First-principles data

r²SCAN gives Si on Hf's site next to interstitial O in HfO2 (space group Pca21) (charge 0, C1 symmetry, local vibrational mode: the only one, mainly a stretch of O-O) (remark: its lab check passed, but had no case like this; the structure may be metastable in r2SCAN) a harmonic wavenumber of 1027 cm-1, a harmonic wavenumber (¹⁸O in place of ¹⁶O at the defect's O) of 997 cm-1 and a harmonic wavenumber (¹⁸O in place of ¹⁶O at an O 1.43 Å from the defect's O) of 1002 cm-1.

r²SCAN gives an O atom (bonded to 4 In; 3.70 Å from the defect) at an O vacancy (charge +2; the missing O was bonded to 3 In and 1 Ga; nearest metals In at 2.4 Å, In at 2.4 Å, Ga at 2.5 Å, In at 2.6 Å and Ga at 3.1 Å) in amorphous In-Ga-O with In:Ga = 1:1 (remark: not checked against measurements; a learned potential made the glass; includes a lasting rearrangement of the glass; without the cell's charged background, about 0.2 eV higher per unit of positive charge; with the core hole its sign may differ) an initial-state O 1s binding-energy shift (relative to its element's mean in the defect-free film) of 0.16 eV and an initial-state O 1s binding-energy shift (relative to the same atom without the defect) of 0.03 eV.

r2SCAN+rVV10 on rescaled r2SCAN geometries predicts that an I interstitial defect in IrSi (space group Pnma) (I on the Si site with the host atom pushed off it, p(I2) = 1 bar, assuming no compound formation) (remark: not checked against measurements; the lowest interstitial has a host atom off its site, which may take a high barrier to reach; the small cell strains the interstitial, raising its energy) has a log10 of the solubility in I atoms per host atom (100 °C) of -82.3, a log10 of the solubility in I atoms per host atom (400 °C) of -47.8 and a log10 of the solubility in I atoms per host atom (800 °C) of -31.7.

r2SCAN with semicore states predicts that an O atom (bonded to 3 Ga at 1.85 to 1.88 Å) in amorphous In-Ga-Zn oxide (In:Ga:Zn = 1:3:6) (defect-free, quenched sample 8) (remark: such values missed their lab check; a learned potential made the glass) has a quadrupole coupling C_Q of ¹⁷O of 5.84 MHz.

HSE06 ΔSCF predicts that a Zr atom (bonded to 2 H at 1.89 to 1.91 Å and 6 O at 2.06 to 2.42 Å; bonded to the added H; 1.5 Å into the orthorhombic Hf0.5Zr0.5O2 from the interface) at an O vacancy with added 2 H (charge 0; 0.9 Å into the orthorhombic Hf0.5Zr0.5O2 from the interface) in a stack of orthorhombic Hf₀.₅Zr₀.₅O₂(100) film on an amorphous SiO₂ substrate (remark: atoms' shifts narrowly missed their lab check; one small model of the interface; the alloy is an ordered stand-in) has a core-level Zr 3d binding-energy shift (relative to the same atom without the defect) of -0.20 eV.

r2SCAN+rVV10 gives a 6-layer stack of MoS2 in AbA BcB AbA BcB CaC AbA stacking (sites lettered from the bottom, anions in capitals) (remark: not checked against measurements) a share of the conduction band minimum on layer 5 from the bottom of 0.00 % and a share of the conduction band minimum on layer 6 from the bottom of 0.00 %.

r²SCAN gives a complex of a substitutional C impurity at the O site and a substitutional Al impurity at the Zr site in m-ZrO₂ (minimum-energy configuration at every charge state) (remark: not checked against measurements) a lowest principal value of the elastic dipole (positive if it expands the crystal) (charge +1, Fermi level at the valence band top) of -7.7 eV, a middle principal value of the elastic dipole (positive if it expands the crystal) (charge +1, Fermi level at the valence band top) of -2.7 eV and a highest principal value of the elastic dipole (positive if it expands the crystal) (charge +1, Fermi level at the valence band top) of 8.2 eV.

PBEsol ΔSCF on r2SCAN+rVV10 geometries gives a Ti atom (in Cl3Ti; bonded to 3 Cl, and to O and F of the surface) of reacted TiCl4 (split into Cl3Ti (on F, O and Zn) and Cl (on Zn)) on fluorinated wurtzite ZnO(10-10), with 11.9 F per nm² (coverage 0.75 per nm²) (remark: its lab check passed, but had no case like this; the surface is metastable, as it has a lower form; its calibration, in a metal, may not carry over; other products may be lower; less sure, as electrons probably drifted into a level that the hole pulls down; less sure for a transition metal in a compound) a core-level Ti 2p3/2 binding energy (from the vacuum level of the adsorbate-free surface, calibrated to one measured line) of 464.31 eV.

r2SCAN on r2SCAN+rVV10 geometries predicts that a Cl atom (in Cl3Si; bonded to Si, and to Rh of the surface; one of 2 alike) of the adsorbed product of the step SiCl4 → SiCl3* + Cl* on adsorbate-free Rh(111) (θ = 1.01 nm⁻²) (remark: the product may have lower forms) has a Bader charge of Cl (ground state) of -0.66 e, a Bader charge of Cl (with the core hole, counting its charge) of -0.08 e and an adsorbate's gain of Bader electrons with the core hole (which overstates the charge transfer) of 0.69.

r2SCAN-D4/SMD//B3LYP-D4 predicts that the splitting of the Si–Si linkage of SiF₃-SiF₃ (a cluster representing silicon) by HF dissolved in water (explicit solvation by 3 further H2O, 1 mol dm⁻³ etchant, by an associative mechanism) (remark: this method missed its lab check) has a Gibbs energy of the reactant complex relative to the separated reactants (25 °C) of -5.6 kJ/mol, a Gibbs energy of the first transition state relative to the separated reactants (Si-F forms and H transfer, 25 °C) of -3.6 kJ/mol, a Gibbs energy of the first intermediate relative to the separated reactants (adduct, 25 °C) of -36.1 kJ/mol, a Gibbs energy of the second intermediate relative to the separated reactants (with the bond broken and a new group on the center, 25 °C) of 19.2 kJ/mol and a Gibbs energy of the product complex relative to the separated reactants (25 °C) of -137.4 kJ/mol.

r²SCAN predicts that BAs (space group F4̄3m) (sheared along [11̄0] on (110), cell otherwise free to relax) has a strain energy (at 1.4% shear strain) of 0.9 meV/atom, a strain energy (at 3.5% shear strain) of 5.8 meV/atom, a strain energy (at 7% shear strain) of 23.1 meV/atom, a strain energy (at 10.5% shear strain) of 51.8 meV/atom, a strain energy (at 14% shear strain) of 91.3 meV/atom and a strain energy (at 17.5% shear strain) of 140.6 meV/atom.

HSE06 gives a Pt interstitial defect in zinc-blende GaSb (space group F4̄3m) (using elemental reference phases for the atomic chemical potentials) (remark: an unsure finite-size correction; a lower state may be missing; a hybrid suits this metal reservoir poorly; not checked against measurements) a formation energy with Fermi level in mid gap of 0.85 eV, a most stable charge with Fermi level in mid gap of 0.00 e and a formation energy with Fermi level at valence band top (charge 0) of 0.85 eV.

PBEsol gives C-substituted o-ZrO₂ (Pca2₁, polar) with C on 1.56% of anion sites and compensating vacancies on 1.56% of O sites (Zr₃₂CO₆₂ simulation cell under stress-free conditions, homogeneous 180° switching through the Pbcm structure with oxygen crossing the metal-atom planes) (remark: not checked against measurements) a switching barrier of 157.7 meV per formula unit, an energy of the reversed state relative to the start, with the dopants left in place of 0.1 meV per formula unit and a spontaneous polarization (half the charge switched along c) of 73.7 μC/cm².

r2SCAN+rVV10 predicts that the reaction Ti-O + HF → Ti-F + H-O of one molecule with one Ti-O bond in amorphous SrTiO₃ network (at one 1.8 Å bond picked as typical, with the attacked Ti bonded to 4 O, and the leaving O to 1 Ti and 4 Sr at angles of 83°, 86°, 106° and 120° to the bond, before the molecule comes) (remark: a learned potential made the glass) has a Bader charge of the attacked Ti of 2.15 e and a Bader charge of the leaving O of -1.31 e.

RPBE//rev-vdW-DF2 predicts that surface Al(CH₃)₃ splitting into Al(CH₃)₂ and CH₃, all adsorbed, on Al/Ir-terminated IrAl(110) precovered with 7.8 CH₃ per nm² (periodic surface cell of 1.02 square nanometres) (remark: the surface itself rearranges; the layer rearranges into a higher form than its reference, and a lower one may exist; the clean surface was searched harder than the layer; getting through the layer probably has a higher barrier; no saddle was found on the path; it binds differently on the clean surface; the clean surface's value is doubtful) has an energy of the proposed path's top less that on the clean surface, both relative to the gas of 4.03 eV.

r2SCAN+rVV10 predicts that a 4-atom Fe cluster on monolayer WS2 (unreacted with the surface) (remark: this method missed its lab check; the flat form isn't level) has an energy of the heaped or upright form less the flat-lying form of -0.59 eV.